{"formula": "zirconium tin carbide MAX phase", "xc": "PBEsol", "room-temperature resistivity [μΩ cm]": 17.4}
{"formula": "InBPAs", "sg": "#25", "xc": "PBEsol", "formation energy [eV atom⁻¹]": 0.13}
{"formula": "hcp aluminum", "sg": "#194", "case": "+1.6% uniaxial strain along [0001], other dimensions held", "xc": "r2SCAN", "remark": "without LO-TO splitting", "ω_max(Γ) [1/cm]": 318}
{"formula": "Fr2RbH3", "sg": "#139", "case": "-3% biaxial strain in the (100) plane, other dimensions held", "xc": "r2SCAN", "remark": "without LO-TO splitting", "ω_max(Γ) [1/cm]": 690}
{"formula": "VMnRu2", "sg": "#123", "xc": "MACE-MPA-0 (machine-learned potential)", "lowest zone-centre optic mode frequency (negative when imaginary) [1/cm]": 83.73}
{"formula": "frankdicksonite (barium fluoride)", "case": "+1.6% biaxial strain in the (110) plane", "lab value": "unstrained BaF2 (fluorite, Fm-3m): smallest direct gap = 11.0 eV (single crystal, Γ15-Γ1 interband transition, above exciton peak, reflection spectra)", "xc": "evGW@r2SCAN", "calculated direct gap Eg,dir [eV]": 11.02}
{"formula": "NaGaSe2", "sg": "#122", "xc": "r2SCAN", "volume per atom [Å³ per atom]": 26.4}
{"formula": "ordered Ta0.2Nb0.8N", "sg": "#38", "case": "on the lattice of TaW4N5", "xc": "r2SCAN", "N(E) within ~0.2 eV of EF [states/eV per atom]": 0.068}
{"formula": "NiAs-type barium oxide", "sg": "#194", "case": "-2% biaxial strain in the (11-20) plane", "xc": "rigid-ion Morse (force field)", "total energy per atom referenced to zero strain [meV atom⁻¹]": 5.033, "avg. in-plane stress (+ = tension) [GPa]": -1.906}
{"formula": "InAl3PAs3", "sg": "#25", "case": "-3% uniaxial strain along [010]", "xc": "GFN1-xTB (tight binding)", "total energy per atom referenced to zero strain [meV atom⁻¹]": 4.160, "uniaxial tensile stress (negative in compression) [GPa]": -2.045}
{"formula": "LiHSe (lithium hydrogen selenide)", "sg": "#9", "case": "-0.8% uniaxial strain along [001]", "xc": "r2SCAN", "total energy per atom referenced to zero strain [meV atom⁻¹]": 0.093, "uniaxial tensile stress (negative in compression) [GPa]": -0.204}
{"formula": "MgHgF4", "sg": "P4/mmm", "xc": "r2SCAN", "remark": "doubtful", "harmonic average of the effective mass of holes over crystal directions [m_0]": 2.524}